Simulation summary

amorphous Si3N4 surface with 4.3 F atoms and 4.3 NH groups per nm², reaction Hf(NMe2)4 → Hf(NMe2)3* + NMe2* (opening one of the surface's Si-N bonds; Hf(NMe2)4 = tetrakis(dimethylamido)hafnium), at a gas pressure of 10 Pa, in a 1.16 nm² simulation cell
functional: transition-state theory on optB88-vdW//r²SCAN+rVV10
remark: r2SCAN+rVV10 missed its lab check on sticking probabilities; crowded by its periodic images; its edge-sharing tetrahedra may be unusually reactive; one patch of a glass that a learned potential made; the saddle may be that of another motion; the slab has a lower form
log10(k/s⁻¹) from the adsorbed state at 250 °C: 9.4

the reaction acac* + N2H4* → Hacac* + NH2NH* on Mo(321), Hacac: acetylacetone (enol), acac: acetylacetonate
functional: harmonic transition-state theory on r²SCAN+rVV10//rev-vdW-DF2
remark: the same calculation in rev-vdW-DF2 missed its lab check on barriers
200 °C forward rate constant per site at unit coverages, log10(k/s⁻¹): -0.3
300 °C forward rate constant per site at unit coverages, log10(k/s⁻¹): 2.0
400 °C forward rate constant per site at unit coverages, log10(k/s⁻¹): 3.6
log10 of the reverse rate constant in s⁻¹ at 300 °C, per site at unit coverages: 3.1